rhombohedral TiMg2GeO6 in R3, #146 by BLYP -> reciprocal of the direction-averaged inverse hole effective mass 1.661 mₑ
tetragonal Al2AsSb in P-4m2, #115 by GGA-PBE -> reciprocal of the direction-averaged inverse hole effective mass 0.179 mₑ, arithmetic mean of the Voigt and Reuss shear moduli 34.52 GPa, Hill Young's modulus EH 86.00 GPa, stiffness matrix element C11 108.6 GPa, stiffness matrix element C12 20.62 GPa
trigonal indium scandium nitride InScN2 in P3m1, #156 by GGA-PBEsol -> reciprocal of the direction-averaged inverse hole effective mass 0.926 mₑ
rhombohedral TiMg2SiO6 in R3, #146, ε_[1-100] = -1%, uniaxial by GGA-PBE -> reciprocal of the direction-averaged inverse hole effective mass 1.592 mₑ, E_strained − E_unstrained 0.932 meV/atom, axial stress under uniaxial loading (tensile positive) -2.847 GPa
trigonal MoW3Se5Te3 in P3m1, #156, strained +1.5% in shear between [11-20] and [0001] by GLLB-SC (remark: doubtful) -> reciprocal of the direction-averaged inverse hole effective mass 0.759 mₑ
PbZnSeTe in R3m by GLLB-SC -> reciprocal of the direction-averaged inverse hole effective mass 0.627 mₑ
tetragonal HfGeO4 in P-4m2, #115, external pressure of 16 GPa by GGA-PBE (remark: doubtful) -> reciprocal of the direction-averaged inverse hole effective mass 1.457 mₑ
Sr2TiSnO6 in I4/m, +1.2% biaxial strain in the (001) plane by optB88-vdW (remark: doubtful) -> reciprocal of the direction-averaged inverse hole effective mass 1.907 mₑ